First-principles data

- Ba2MnBi2 (space group Ibam, No. 72): r2SCAN+rVV10 crystallographic density D_x 6.57 g/cc, E_compound − E_competing phases -20 meV per atom, atomization energy per atom 3.51 eV/atom